PBEsol+DMFT run on orthorhombic Fe3Ni (Immm), at 4 GPa finished: long-time d-shell moment in the paramagnet (maximum over sites) = 1.860 μB, instantaneous d-shell moment (maximum over sites) = 2.382 μB
PBEsol+DMFT run on MnFe2In3 (Cmmm) finished: long-time d-shell moment in the paramagnet (maximum over sites) = 3.203 μB, instantaneous d-shell moment (maximum over sites) = 3.411 μB
PBEsol+DMFT run on ReCoIn (I4mm), on the lattice of MnCoIn finished: long-time d-shell moment in the paramagnet (maximum over sites) = 0.338 μB, instantaneous d-shell moment (maximum over sites) = 1.486 μB, mass enhancement m*/m = 1.324
PBEsol+DMFT run on CrFe2Ni5 (I4/mmm), -3% biaxial strain in the (001) plane finished: long-time d-shell moment in the paramagnet (maximum over sites) = 1.775 μB, instantaneous d-shell moment (maximum over sites) = 2.327 μB
PBEsol+DMFT run on rhombohedral Co2Al2Cu (R3m) finished: long-time d-shell moment in the paramagnet (maximum over sites) = 0.506 μB, instantaneous d-shell moment (maximum over sites) = 1.484 μB, mass enhancement m*/m = 1.647
PBEsol+DMFT run on TiAl6 (C2/m) finished: long-time d-shell moment in the paramagnet (maximum over sites) = 0.360 μB, instantaneous d-shell moment (maximum over sites) = 1.687 μB, mass enhancement m*/m = 1.153
PBEsol+DMFT run on Mn2Co5Pt (P4mm) finished: long-time d-shell moment in the paramagnet (maximum over sites) = 3.503 μB, instantaneous d-shell moment (maximum over sites) = 3.678 μB
PBEsol+DMFT run on trigonal W3VS3Se5 (P3m1) finished: long-time d-shell moment in the paramagnet (maximum over sites) = 0.543 μB, instantaneous d-shell moment (maximum over sites) = 1.838 μB, mass enhancement m*/m = 1.424